When the reaction Al(EtCp)Cl* → Al(EtCp)* + Cl* on Al-terminated RuAl(100) is calculated with harmonic transition-state theory on optB88-vdW//rev-vdW-DF2 (remark: the same calculation in rev-vdW-DF2 missed its lab check on barriers; a lower minimum than the products' lies just after the saddle), the log10 of the reverse rate constant in s⁻¹ at 300 °C, per site at unit coverages is 12.5. We ran r2SCAN-D4//ωB97X-D3(BJ) on gaseous SnMe2(CF3) (name: dimethyl(trifluoromethyl)tin) (remark: not checked against measurements) and found that its vertical ionisation energy (VIE) is 8.07 eV, its adiabatic ionisation energy is 7.19 eV, its electron affinity (vertical) is 1.50 eV, its adiabatic electron affinity (EA_a) is 2.26 eV and its anion vertical detachment energy is 2.65 eV. We ran PW6B95-D3(BJ)//ωB97X-D3(BJ) (ωB97X-V for some structures) on the gas-phase oxidative addition Ru(cymene) + H2O → RuH(cymene)(OH) (cymene: p-cymene) (remark: the same calculation in ωB97M-V missed its lab check on transition metals' reaction enthalpies) and found that its enthalpy of reaction at 298 K is -157.8 kJ mol⁻¹. We ran DFT (LDA) on Al₀.₇₅Sc₀.₂₅N with 16.7% cation-site In doping in the layered-hexagonal (h-BN-type) phase, layers held planar (no applied stress, one SQS realization with cell contents Al₂₈Sc₁₂In₈N₄₈) (remark: not checked against measurements) and found that its energy relative to the wurtzite phase is 137.3 meV per formula unit. We ran r2SCAN on r2SCAN+rVV10 geometries on an O atom (in a molecule with no bond to the surface; bonded to H and P; donating an H bond to O) of intact adsorbed BuPO3H2 on amorphous SiO₂ with 4.1 OH groups/nm² (surface concentration Γ = 0.69 nm⁻²) (remark: one small patch, and a learned potential made the glass; the surface is metastable, as it has a lower form) and found that its ground-state partial charge on O from Bader analysis is -1.48 e, its final-state partial charge on O from Bader analysis, including the charge of the core hole is -1.03 e and its screening electrons gained by the adsorbate with the core hole (Bader count, which overstates charge transfer) is 0.10. When the reaction O-H* + Zr(NEtMe)4 → O-Zr(NEtMe)3* + HNEtMe (first ligand exchange) on hydroxylated α-Al2O3(0001), with 15.3 bridging OH per nm² (1.37 nm² cell) is calculated with ωB97M-V//r2SCAN+rVV10 (remark: not checked against measurements; other bonds change too), the reaction energy after desorption of the gaseous product, relative to the separated reactants is -1.99 eV. We ran optB88-vdW//rev-vdW-DF2 on the reaction 3/2 Mo(s) + MoOCl4(g) → 2 MoCl2(s) + 1/2 MoO2(s) (remark: this method missed its lab check, putting depositions too far uphill) and found that its ΔEel for the reaction is -3.24 eV, its Gibbs reaction energy at 200 °C, all gases at 1 bar each is -2.06 eV, its Gibbs reaction energy at 300 °C, all gases at 1 bar each is -1.83 eV and its Gibbs reaction energy at 400 °C, all gases at 1 bar each is -1.60 eV. We ran DFT-HSE06 on O-site vacancy in 1:1 Ga:Zn amorphous oxide (cation atomic ratio) (realization no. 4 of the 162-atom cell) (remark: a learned potential made the glass; not checked against measurements; corrected for the glass's own relaxation) and found that its activation energy for long-range migration out of the deepest trap site, charge +2 is 1.95 eV.